- the gas-phase dissociation TiCl4(SMe2) → TiCl3(SMe2) + Cl: B2GP-PLYP-D3(BJ)//ωB97X-D3(BJ) (remark: not checked against measurements) dissociation energy at 0 K 3.44 eV
- gaseous BCl3(NHMe2), name: trichloro(dimethylamine)boron: binary-encounter-Bethe (BEB) theory on Hartree-Fock orbitals with an ωB97M-V threshold (remark: not checked against measurements) electron collisional ionisation rate coefficient in a Maxwellian plasma with kT_e = 2 eV 3.2e-16 m³/s, electron collisional ionisation rate coefficient in a Maxwellian plasma with kT_e = 3 eV 3e-15 m³/s, electron collisional ionisation rate coefficient in a Maxwellian plasma with kT_e = 5 eV 2.2e-14 m³/s, electron collisional ionisation rate coefficient in a Maxwellian plasma with kT_e = 10 eV 1.2e-13 m³/s
- V_O in a-In-Ga-O (In:Ga = 1:1), structure 7, 180 atoms per cell, EF = EC, μ = ½E(O2): DD-PBE0 (remark: a learned potential made the glass; not checked against measurements) lowest defect formation energy over all sites, charge state 0 2.34 eV
- cation-codoped polar orthorhombic ZrO2 containing Y (12.5% of cation sites) and W (6.25% of cation sites), zero pressure, one Zr26Y4W2O64 SQS: r2SCAN (remark: not checked against measurements) a lattice parameter 5.321 Å, b-axis lattice parameter 5.102 Å, lattice constant c 5.124 Å